First-principles data

compound  symmetry  method  permittivity at 633 nm (ε1)  permittivity at 633 nm (ε2)
CuRuNiGe  F$\bar{4}$3m  r²SCAN  -1.7  16
AlZn$_3$Ba$_2$  Fmmm  r²SCAN  -8.8  7.7
Ru$_4$Ta$_3$Ti  Pmmm  r²SCAN  13  18
InNiY  Pnma  r²SCAN  -3.6  21
AlZnIrCa  C2/m  r²SCAN  -3.1  15
Zn$_4$Au$_3$Rh$_2$  P$\bar{3}$m1  r²SCAN  -7.3  13
Ti2TaGe6  C222  r²SCAN  9.1  28
RuNi$_2$Zr$_3$  P4/mmm  r²SCAN  -1.5  15
Mo$_6$HoSe$_8$  R$\bar{3}$  r²SCAN  22  11
AlHf$_3$Sc$_2$  Cmmm  r²SCAN  -6.9  17
Y2Au3Al6  P-62m  r²SCAN  2.7  15
Pd$_5$Sc  Cmmm  r²SCAN  0.33  18